Calculated properties

Within r2SCAN meta-GGA, calcium hafnate (CaHfO3) [R3c] is found to have a strain ε of the best symmetry-retaining coincidence lattice with GaN(0001) of 2.1 %, a minimum coincidence cell area A_min on GaN(0001) for misfit up to 2% of 114 Å², a lattice mismatch strain with GaN(0001) for the best simple match that retains symmetry of 2.1 % and a misfit strain for the best simple lattice match to GaN(0001) of 2.1 %.
NaSi2N3 [P3_1] was studied in r2SCAN meta-GGA, where its strain ε of the best symmetry-retaining coincidence lattice with GaN(0001) equals 1.1 %, its minimum coincidence cell area A_min on GaN(0001) for misfit up to 2% equals 26 Å², its lattice mismatch strain with GaN(0001) for the best simple match that retains symmetry equals 1.1 % and its misfit strain for the best simple lattice match to GaN(0001) equals 1.1 %.
Within r2SCAN meta-GGA, NH4NaLi2Lu3Be2F17 [R3] is found to have a strain ε of the best symmetry-retaining coincidence lattice with GaN(0001) of 1.0 %, a minimum coincidence cell area A_min on GaN(0001) for misfit up to 2% of 26 Å², a lattice mismatch strain with GaN(0001) for the best simple match that retains symmetry of 1.0 % and a misfit strain for the best simple lattice match to GaN(0001) of 1.0 %.
Within r2SCAN meta-GGA, lutetium scandate (LuScO3) [P6_3cm] is found to have a strain ε of the best symmetry-retaining coincidence lattice with GaN(0001) of 4.7 %, a minimum coincidence cell area A_min on GaN(0001) for misfit up to 2% of 219 Å², a lattice mismatch strain with GaN(0001) for the best simple match that retains symmetry of 4.7 % and a misfit strain for the best simple lattice match to GaN(0001) of 4.7 %.
SrLa5Ga5HfO18 [P3] was studied in r2SCAN meta-GGA, where its strain ε of the best symmetry-retaining coincidence lattice with GaN(0001) equals 1.1 %, its minimum coincidence cell area A_min on GaN(0001) for misfit up to 2% equals 26 Å², its lattice mismatch strain with GaN(0001) for the best simple match that retains symmetry equals 1.1 % and its misfit strain for the best simple lattice match to GaN(0001) equals 1.1 %.